| compound | symmetry | method | result |
|---|---|---|---|
| Ba1 C6 La2 | Fmmm, No. 69 | r2SCAN+rVV10 | formation energy per atom -0.24 eV/atom |
| AlAs–GaAs alloy (40% GaAs) doped with Mg to 10^18 cm⁻³, grown at 520 °C, anion share 0.8 and a hydrogen partial pressure of 10^−3 bar, with a post-growth anneal at 350 °C | - | HSE (33% exact exchange) with Kumagai-Oba correction | acceptor level above the valence band maximum 0.0522 eV |
| Al1 Sb1 Zr1 | P4/nmm, No. 129 | r²SCAN | net magnetic moment μ 0.00 Bohr magnetons per atom |
| B6 Hf2 Mo1 | P6/mmm, No. 191 | PBEsol | average volume per atom 9.3 A^3/atom |